Computed values

crystal  space group  case  method  remark  result
low-k OSG Si-O scission by HF2⁻(aq) with NH4⁺(aq) (cluster model Si(OSiH3)(CH3)2-OSiH3)  -  microsolvated by 3 additional H2O, c(preassociated etchant) = 1 mol/L, associative path  PBE0-D3(BJ)/SMD//B3LYP-D4  this method missed its lab check  Gibbs energy of the reactant complex relative to the separated reactants (25 °C) 25.4 kJ/mol; Gibbs energy of the first transition state relative to the separated reactants (Si-F forms and H transfer, 25 °C) 80.8 kJ/mol; Gibbs energy of the intermediate relative to the separated reactants (adduct, 25 °C) 71.9 kJ/mol; Gibbs energy of the second transition state relative to the separated reactants (Si-O breaks and 2 H transfers, 25 °C) 78.5 kJ/mol; Gibbs energy of the product complex relative to the separated reactants (25 °C) 32.7 kJ/mol
In–O bond cleavage in InCl2(H2O)-OIn(OH)2(H2O) (a cluster model of In2O3) by H2O2 in aqueous solution with the reagent's O–O bond left intact  -  3 additional explicit water molecules, 1 M etchant, pathway in which the metal first binds the incoming group  ωB97M-V/SMD//B3LYP-D4  this method missed its lab check; includes the metal's uptake of water; the metal may hold too few waters; forms with a further bridge, which can be much lower, were left out  Gibbs energy of the reactant complex relative to the separated reactants (25 °C) -45.4 kJ/mol; Gibbs energy of the first transition state relative to the separated reactants (In-O forms, 25 °C) -33.1 kJ/mol; Gibbs energy of the first intermediate relative to the separated reactants (with the bond whole and a new group other than water on the metal, 25 °C) -50.2 kJ/mol; Gibbs energy of the second intermediate relative to the separated reactants (with the bond whole and a new group other than water on the metal, 25 °C) -50.2 kJ/mol; Gibbs energy of the third transition state relative to the separated reactants (In-O breaks, 25 °C) -12.5 kJ/mol; Gibbs energy of the product complex relative to the separated reactants (25 °C) -25.7 kJ/mol
C  Fd-3m  interstitial Cu, charge -2, 1 unpaired electron, no free-carrier scattering, 1e20 defects/cm³  r²SCAN + T-matrix and Boltzmann transport  this method missed its lab check on dopants that give free carriers; leaves out scattering by the defect's spin or reorientation  reduction of the lattice thermal conductivity at 300 K 86 %; added thermal resistivity at 300 K 2.6 m K/kW
post-reactive complex in the gas-phase reaction of Rh(CH3O)F5 with CH3OH to give Rh(CH3O)2F4 and HF  -  doublet state  PBE0-D3(BJ)//ωB97X-D3(BJ)  not checked against measurements; spin-contaminated; a ground state's spin is unsure  enthalpy at 298 K relative to the separated reactants -145.1 kJ/mol
beta-Si3N4  P63/m  Si on N's site next to Ti on Si's site, charge +3, spin 1, on the N site with 3 Si at a mean 1.74 Å, about Cs symmetry, nucleus: Si with 4 N at 1.72 to 1.78 Å, 3.99 Å from the atom with the most spin, mean of 2 alike  PBEsol on HSE06 geometries  -  net spin on the atom (in its Voronoi cell) 0.005 electrons
a free-standing (011) film of 8 cation layers cut from polar orthorhombic (Pca21) ZrO2  -  polar axis c, with 1 × (O replaced by 2 F) on each face per 38 Å² cell, faces named by its polarization as cut  r²SCAN+rVV10  not checked against measurements; the film left that phase as it relaxed, and what it became depends on the search; the bare film is only metastable  energy change from the bare film (per O replaced by 2 F, taking up HF and giving off H2O, negative if favorable) -3.137 eV
single W adatom on Pt-substituted Cu(100) (Pt in 1/4 of the top layer)  -  -  transition-state theory on PBEsol  not checked against measurements; a lower site may have been missed; the adatom is metastable, as it's lower once it enters or rearranges the surface; functionals disagree on its spin; the added element's arrangement is assumed; the prefactor is assumed, and may be tenfold off  rate per path of exchange with a surface atom (25 °C) 56000 s⁻¹; rate per path of exchange with a surface atom (100 °C) 2.9e+06 s⁻¹; rate per path of exchange with a surface atom (250 °C) 2.8e+08 s⁻¹; rate per path of exchange with a surface atom (400 °C) 3.8e+09 s⁻¹
transition state 1 of the WO2(OH)-OWO2OH + HF2⁻ reaction in water (W–O scission, cluster model of WO3)  -  6 further explicit waters, etchant at 1 mol/L, a path on which the metal first binds the new group; at this point: W-F forms and H transfer  ωB97M-V/SMD//B3LYP-D4  -  W-O Wiberg bond order (bond to the leaving group) 0.83; intrinsic atomic orbital charge on the central W 2.08 e; intrinsic atomic orbital charge on the leaving O -0.82 e; W-F Wiberg bond order (forming bond) 0.04
silicon-I  -  Sb-Si pair (Sb_Si–Si_i), net moment 0 μB in the +1 state and 1 μB in the 0 state, metastable atomic configuration in the +1 and 0 states  DD-r²SCAN  from an extrapolated curve; such barriers missed their lab check, and real ones can be far lower  classical capture barrier from the configuration-coordinate curves (electron capture at charge +1) 0.20 eV
slab of GaN with SiO2-covered polar faces  -  O atom (bonded to 1 Si at 1.60 Å and 1 Ga at 1.80 Å with an angle of 119°; 5.8 Å from the defect's centre; 1.1 Å into the amorphous SiO2 from the interface at the Ga face (0001) of GaN) at an O vacancy with added H (charge +1; 0.9 Å into the amorphous SiO2 from the interface at the Ga face (0001) of GaN) in a stack  r²SCAN ΔSCF on HSE06 geometries  atoms' shifts narrowly missed their lab check; one small model of the interface  core-level O 1s binding-energy shift (relative to the same atom without the defect) 0.29 eV
4H-SiC  P63mc  interstitial Co, 4H polytype, charge +1, 2 unpaired electrons, no free-carrier scattering, 1e20 defects/cm³, averaged over directions  HSE06 (partly with r²SCAN force constants) + T-matrix and Boltzmann transport  the same calculation in r2SCAN missed its lab check on dopants that give free carriers; the defect's scattering is probably a little low; leaves out scattering by the defect's spin or reorientation  reduction of the lattice thermal conductivity at 300 K 56 %; added thermal resistivity at 300 K 2.7 m K/kW
α-cristobalite SiO2(101) with 4.9 single silanols per nm²  -  reaction O-Ti(C5Me5)(OMe)2* + H2O → O-Ti(C5Me5)(OH)(OMe)* + MeOH (co-reactant's ligand exchange; following O-H* + Ti(C5Me5)(OMe)3 → O-Ti(C5Me5)(OMe)2* + MeOH; the grafted Ti is bonded to one O of the surface), 1.63 nm² cell  rev-vdW-DF2//r²SCAN+rVV10  r2SCAN+rVV10 missed its lab check on barriers  activation barrier (from the adsorbed state) 0.74 eV; transition-state energy (relative to the separated reactants) 0.06 eV; reverse barrier (from the adsorbed products) 0.02 eV; overall barrier (largest rise from any state to a later one, desorption included) 0.88 eV
gas-phase reaction Al(GeH3)Cl2 → AlCl2 + GeH3  -  -  a collision-limit estimate on ωB97M-V//PBE0-D3(BJ)  not checked against measurements  log10 of an upper bound on the high-pressure rate constant in s⁻¹ (200 °C) -14.1; log10 of an upper bound on the high-pressure rate constant in s⁻¹ (300 °C) -8.5; log10 of an upper bound on the high-pressure rate constant in s⁻¹ (400 °C) -4.7
reaction Hf(NH3)(Cp)* → Hf(NH3)* + (Cp)* on Hf/N-terminated HfN(100)  -  -  rev-vdW-DF2  this method missed its lab check; only an estimate, as no saddle converged  activation barrier from the adsorbed reactant 1.87 eV
reaction Mo(acac)3(g) + SiH4(g) → Mo(s) + SiH3OC(CH3)(CHC(CH3)(O))(g) + 8/5 CH2CCHCCH(g) + 2 CO2(g) + 43/10 H2(g)  -  acac: acetylacetonate  RPBE//rev-vdW-DF2  this method missed its lab check, putting depositions too far uphill  electronic reaction energy 7.36 eV; reaction free energy with each gas at 1 bar (200 °C) 1.42 eV; reaction free energy with each gas at 1 bar (300 °C) 0.39 eV; reaction free energy with each gas at 1 bar (400 °C) -0.64 eV
interstitial hydrogen near the interface of SiO2 with Si0.75Ge0.25(001) pseudomorphically strained to Si  -  1.0 Å into the amorphous SiO2 from interface 2, bonded to 1 O at charge +1, bonded to 1 Si at charge -1, Fermi level at the VBM of Si0.75Ge0.25, against H2 molecules  hybrid DFT (HSE06)  one site in one model; not checked against measurements  formation energy (charge +1) 0.69 eV; formation energy (charge -1) 2.02 eV
the aqueous cleavage of the Si-Ge bond of SiH(OH)2-GeH3 (a cluster model of SiGe) by NH2O⁻  -  3 further explicit waters, etchant at 1 mol/L, associative path  PBE0-D3(BJ)/SMD//B3LYP-D4  this method missed its lab check  Gibbs energy of the product complex relative to the separated reactants (25 °C) -92.3 kJ/mol
surface reaction Mo(NH3)I2(ads) → Mo(NH2)(HI)I(ads) on Mo/N-terminated β-Mo2N(001)  -  -  rev-vdW-DF2  this method missed its lab check; the barrier may be far too high, as the path may not begin at the reactant's lowest pose; only an estimate, as no saddle converged  activation barrier from the adsorbed reactant 2.45 eV
amorphous oxide with a metal composition of In:Ga:Zn = 1:3:2  -  In atom (bonded to 6 O at 2.13 to 2.25 Å), defect-free, melt-quenched sample 6  r²SCAN with semicore states  such values missed their lab check, which had only other elements; a learned potential made the glass  quadrupole coupling C_Q of ¹¹⁵In 162 MHz
shorted metal/ferroelectric/metal capacitor with a tetragonal PbTiO3 (001) film (space group P4mm) between a SrO-ended SrRuO3(001) bottom contact and an Ag(001) top contact  -  TiO2-ended film 17 cation planes thick, cubic perovskite SrRuO3 and fcc Ag in-plane matched to the film, abrupt single-domain, polarization pointing down  TASK on r²SCAN+rVV10 geometries  the same calculation in HSE06 missed its lab check; the top electrode is strained by up to 5.0%; sensitive to the k-mesh; carriers spilled into the film in r2SCAN+rVV10, so barriers and fields reflect a pinned band edge, not the interface  electron barrier (interface that the polarization points away from) 1.05 eV; electron barrier (interface that the polarization points toward) -0.39 eV; hole barrier (interface that the polarization points away from) 1.43 eV; hole barrier (interface that the polarization points toward) 2.87 eV
dititanium nitride (Ti2N)  P4_2/mnm  Ca diffusion via vacancies, on the Ti sublattice, in a pair with one Ti vacancy  DFT (r2SCAN)  not checked against measurements  solute-vacancy binding energy (positive if they attract) 0.35 eV
homogeneous gas reaction OsO4 + N2H4 → OsO3(NH2NH)(OH) (addition route)  -  -  transition-state theory with Eckart tunneling on PW6B95-D3(BJ)//ωB97X-D3(BJ)  not checked against measurements; part of the path wasn't followed, so the barrier may be higher; may be far slower at low pressure  log10 of the rate constant in cm³ molecule⁻¹ s⁻¹ (100 °C, high-pressure limit) -27.2; log10 of the rate constant in cm³ molecule⁻¹ s⁻¹ (200 °C, high-pressure limit) -24.4; log10 of the rate constant in cm³ molecule⁻¹ s⁻¹ (300 °C, high-pressure limit) -22.5; log10 of the rate constant in cm³ molecule⁻¹ s⁻¹ (400 °C, high-pressure limit) -21.1
bare NiAl(110)  -  ordered monolayer of the phosphonic acid C18H39O3P (R-PO(OH)2 → RPO3* + H2, R = octadecyl), 4.33 molecules per nm², 1 per cell  rev-vdW-DF2  this kind of calculation missed its lab check; such tilts were far too large  tilt of the tails from the surface normal 41 degrees
interstitial hydrogen near the interface between HfO2 and Si(001)  -  0.7 Å into the amorphous HfO2 from interface 1, the upper (001) face of Si against HfO2, bonded to 1 O at charge +1, bonded to 1 Hf + 1 Si at charge -1  hybrid DFT (HSE06)  one site in one model; one charge is only metastable; its rebonding leaves an atom further out short of a bond; its depth differs with its charge; this method missed its lab check; includes rebonding  vertical level above valence band of Si (charge 0 to +1) 0.09 eV; relaxation energy after the vertical transition (charge 0 to +1) 2.56 eV; mass-weighted displacement ΔQ between the charge states (+1/0) 7.2 amu^½ Å